crystal	symmetry	method	remark	average volume per atom [A^3/atom]
ordered HfS0.5Se1.5	#156	PBE+D3(BJ)	doubtful	23.5